First-principles data

Calculations on Ru₂Rh (C2/c) with PET-MAD-S 1.6 (machine-learned potential) yield a volume of 14 Å³ per atom.

Calculations on KInTe2 (I4/mcm) (+4.5% biaxial strain in the (110) plane, other dimensions held) with GLLB-SC yield a mean electron mass of 0.40 electron masses.

With GW (G0W0 from PBE), we obtain for InAlAsSb (Pmm2) a calculated smallest direct gap of 0.624 eV.

Calculations on Na₃LiNb₄O₁₂ (C2) (-0.75% biaxial strain parallel to (001)) with PET-MAD-S 1.6 (machine-learned potential) yield a volume of 13 Å³ per atom.

With GFN1-xTB (tight binding), we obtain for kochkarite (PbBi4Te7) (P-3m1) (+1.5% biaxial strain in the (0001) plane) an energy relative to the unstrained cell of 2.094 meV/atom and a mean in-plane stress, positive in tension of 0.729 GPa.

With r²SCAN, we obtain for TiGeSi (C2/c) (+1.6% biaxial strain parallel to (001)) a density of states within about 0.2 eV of the Fermi level of 0.334 states/eV per atom, an energy relative to the unstrained cell of 6.434 meV/atom and a mean in-plane stress, positive in tension of 4.282 GPa.

With GGA-PBE, we obtain for YFeNi₄N₈ (F-43m) a density of states within about 0.4 eV of the Fermi level of 0.418 states/eV per atom.

Calculations on Zn4SeS3 (P-43m) with SCAN yield a calculated band gap of 2.4 eV.

Calculations on PtNi₃In₄ (R3) with PW91 yield an energy of formation of -0.1 eV per atom.

Calculations on Fe₆AlPN₂ (I-42m) with GGA-PBEsol yield a density of states within about 0.2 eV of the Fermi level of 0.655 states/eV per atom, a spin polarisation near the Fermi level of 13.64 % and a largest spin moment on one atom of 1.384 μB.

With PET-OMat-S (machine-learned potential), we obtain for NbNi₉Ga₂ (P4/mmm) (remark: without LO-TO splitting) a top optical phonon of 273 cm⁻¹.

With GGA-PBE, we obtain for Ta₃W₂C₅ (I4/mmm) (P = 6 GPa) a volume of 11 Å³ per atom.